First-principles data

Y6PAs5 [C2/m], Vac_As⁰ (site 1 of 3), cell size N_atoms = 36 by HSE12s => electronic DOS in a window of about ±0.4 eV centered on the Fermi energy 0.154 states/eV per atom
FeNbF6 [Fm-3m], neutral F vacancy, 32-atom cell by r2SCAN+rVV10 => electronic DOS in a window of about ±0.4 eV centered on the Fermi energy 0.262 states/eV per atom, spin polarization near the Fermi level -99.94 %, total spin magnetic moment of the cell 11 Bohr magnetons, maximum atom-resolved spin moment 3.684 Bohr magnetons
scandium(III) sulfide [P-3m1] by rev-vdW-DF2 => E_f -2.03 eV per atom; vs experimental value: Sc2S3 (Fddd): formation enthalpy = -1171.5 kJ/mol (298 K)
Ba2SrCaS4 [P2/m] by HSE06 => E_f -2.29 eV per atom
Zr4Co5RhNi6 [Fmmm] by PET-OMat-S (machine-learned potential) => E_f -0.35 eV per atom
Co3PdNi6 [P21/m], (0 1 0) surface, thickness t = 7.0 Å by HISS (remark: doubtful) => electron work function 4.16 eV
SrAg2GeS4 [I222] by mBEEF => harmonic mean of the directional hole effective masses 0.470 m_e
ScPdNiGa [F-43m], Hf_Sc, 1 out of 8 by PBEsol => ΔE_sub 0.29 eV
Pt5Au [P4/mmm] by PBEsol => electronic DOS in a window of about ±0.2 eV centered on the Fermi energy 1.489 states/eV per atom
InGa4Al3Sb8 [Cm] by r2SCAN => a 7.592 angstrom, unit cell dimension b 4.384 angstrom, unit-cell edge length c 28.78 angstrom
Rh3NiAl4 [P4/mmm] by PBEsol => average volume per atom 12.8 Å³ per atom
Mn5Si [P-62m], Vac_Mn⁰ (next to 10 Mn and 2 Si), 36-atom supercell, Mn-rich conditions by HSE06 (remark: doubtful: it includes the strain energy of another functional's geometry) => formation enthalpy 0.44 eV